* ordered InP0.875As0.125 (R3m): r2SCAN+D4 hole mass (harmonic mean over directions) 0.195 m_e
* Ba2CdO3 (P-3m1): DFT (LDA) hole mass (harmonic mean over directions) 0.933 m_e, shear modulus (Hill average) 27.21 GPa, Young's modulus (Hill average) 74.98 GPa, elastic constant C11 133.1 GPa, elastic constant C12 99.02 GPa
* Pb2SrS3 (Immm): DFT (LDA) hole mass (harmonic mean over directions) 0.222 m_e
* CdIn2SnO6 (R-3): DFT-HSE06 (remark: doubtful) hole mass (harmonic mean over directions) 1.640 m_e
* Cd2Zn3S2Se3 (R3m): DFT (LDA) hole mass (harmonic mean over directions) 0.282 m_e
* CdHe2HfF6 (Fm-3m): EV93 (remark: doubtful) hole mass (harmonic mean over directions) 1.015 m_e
* Ti2N2O (I4/mmm): TM (remark: doubtful) hole mass (harmonic mean over directions) 0.540 m_e
* Ca3AsF3 (P21/m): GAM (remark: doubtful) hole mass (harmonic mean over directions) 0.856 m_e
* ZnAlSbTe (R3m): DFT (LDA) hole mass (harmonic mean over directions) 0.185 m_e
* Y2ScAlO6 (C2/m): DFT-PBEsol hole mass (harmonic mean over directions) 1.036 m_e, shear modulus (Hill average) 76.82 GPa, Young's modulus (Hill average) 201.9 GPa, highest zone-centre vibration of the computed cell 723.7 cm⁻¹, Poisson's ratio (Hill average) 0.314, longitudinal speed of sound in a polycrystal 7.424 km/s
* Rb3VSe4 (I-43m): DFT-r2SCAN hole mass (harmonic mean over directions) 1.205 m_e
* ZnSiSb2 (I-42d): DFT-PBEsol hole mass (harmonic mean over directions) 0.088 m_e, shear modulus (Hill average) 32.12 GPa, Young's modulus (Hill average) 81.05 GPa, elastic constant C11 86.61 GPa, elastic constant C12 41.35 GPa, elastic constant C13 42.26 GPa
* K2Na2SeTe (P4mm): DFT (LDA) (remark: doubtful) hole mass (harmonic mean over directions) 0.673 m_e
* LaYLuF3Br6 (Cm): rVV10 (remark: doubtful) hole mass (harmonic mean over directions) 1.539 m_e
* SnPbGe3Si3 (Pm): HISS hole mass (harmonic mean over directions) 0.106 m_e, energy of mixing from Sn2Ge3Si3 and Pb2Ge3Si3 in the Amm2 structure 1.496 meV/atom
* KRb2Ag3Sb2 (R-3m): DFT-PBEsol hole mass (harmonic mean over directions) 0.702 m_e, shear modulus (Hill average) 7.77 GPa, Young's modulus (Hill average) 20.65 GPa, elastic constant C11 34.29 GPa, elastic constant C12 12.06 GPa, elastic constant C13 12.50 GPa
* InGa5P3As3 (P3m1): DFT-r2SCAN hole mass (harmonic mean over directions) 0.259 m_e
* BeZnCdS2Se (P21): SG4 hole mass (harmonic mean over directions) 0.381 m_e
* AgAlP2Se5S (P1): BEEF-vdW hole mass (harmonic mean over directions) 0.933 m_e
* LaLu3Se4F4 (Imm2): r2SCAN+D3(BJ)-ATM hole mass (harmonic mean over directions) 0.567 m_e
* LiCa2SbO (P4/mmm): DFT-r2SCAN hole mass (harmonic mean over directions) 0.147 m_e
* Cd2Hg2S3Se (Amm2): DFT-r2SCAN hole mass (harmonic mean over directions) 0.157 m_e
* MgZnPb2Br8 (C2/m): DFT (LDA) hole mass (harmonic mean over directions) 0.654 m_e, highest zone-centre vibration of the computed cell 252.8 cm⁻¹, energy of mixing from MgPbBr4 and ZnPbBr4 in the P2/m structure 0.200 meV/atom
* K2MgTe2 (Ibam): DFT-r2SCAN hole mass (harmonic mean over directions) 1.806 m_e